Calculated properties

When the second intermediate in the aqueous cleavage of the Zr-O bond of Zr(OH)3-OSi(OH)3 (a cluster model of a silicate of Zr) by HF2⁻ (3 further explicit waters, etchant at 1 mol/L, a path on which the metal first binds the new group; at this point: with the bond whole and a new group other than water on the metal) is calculated with B3LYP-D4/C-PCM, the Zr–O distance to the leaving group is 2.044 angstrom.
When a vacancy of O in monoclinic HfO2 (space group P21/c) (charge -2, spin 1, on the O site with 4 Hf at a mean 2.20 Å, about C1 symmetry, nucleus: Hf with 7 O at 2.06 to 2.24 Å, 3.42 Å from the atom with the most spin) is calculated with DD-PBE0 on HSE06 geometries (remark: the ground state is unsure), the net spin within the atom's Voronoi cell is 0.022 electrons.
We ran r²SCAN+rVV10 on a single Ru adatom on the W(110) surface alloy with 25 at.% Ni in the outermost layer (remark: the added element's arrangement is assumed) and found that its d(ad–W), shortest, most stable site is 2.39 angstrom, its h_ad at the global-minimum site (zero at the clean surface's outermost atom) is 1.80 angstrom, its atoms-in-molecules (AIM) charge at the lowest-energy site is -0.63 e and its absolute Hirshfeld spin moment of the adatom at its most stable site is 0.00 μB.
When a Zn atom (bonded to 4 O at 1.84 to 2.33 Å) in amorphous ternary oxide containing gallium and zinc in a mole ratio of 1 to 1 (melt-quench model no. 2, without defects) is calculated with HSE06 on r²SCAN geometries (remark: such values missed their lab check; a learned potential made the glass), the ⁶⁷Zn quadrupole coupling C_Q (eQV_zz/h) is -40.6 MHz.
We ran r²SCAN with half a core hole on an O atom (neighbours In at 2.18 Å (which has 6 O), In at 2.21 Å (6 O), In at 2.28 Å (7 O), In at 2.30 Å (6 O)) in amorphous ternary oxide containing indium and gallium in a mole ratio of 1 to 1 (melt-quench model no. 4, without defects, 1 eV smearing, energy calibration from the experimental ZnO peak position) (remark: not checked against measurements; a learned potential made the glass) and found that its O K-edge σ_abs at peak 1 of 3 is 1.23 Mb, its cross section at the 2nd of 3 maxima in the O K-edge NEXAFS is 1.09 Mb and its maximum cross-section of the 3rd of 3 peaks in the O K-edge absorption spectrum is 0.39 Mb.
When SiI₂* → SiI* + I* on the Si-terminated TaSi₂(10-12) surface is calculated with optB88-vdW//rev-vdW-DF2 (remark: not checked against measurements; the surface itself rearranges), the ΔE_rxn (species adsorbed separately) is -0.92 eV.
We ran ωB97M-V//ωB97X-D3(BJ) on the gas-phase ion-pair formation e⁻ + Ru(OMe)2 → Ru(OMe)⁺ + OCH3⁻ + e⁻ (remark: not checked against measurements) and found that its thermochemical threshold at 0 K is 9.15 eV.
When B on O's site in Cu2O (space group Pn-3m) is calculated with DD-RSH-CAM (remark: this charge state isn't settled), the d_min(B–O), q = +1 is 1.24 angstrom, the magnitude of the B displacement from its lattice site for defect charge +1 is 0.54 angstrom, the d_min(B–O), q = 0 is 1.27 angstrom, the magnitude of the B displacement from its lattice site for defect charge 0 is 0.58 angstrom, the d_min(B–O), q = -1 is 1.28 angstrom and the magnitude of the B displacement from its lattice site for defect charge -1 is 0.57 angstrom.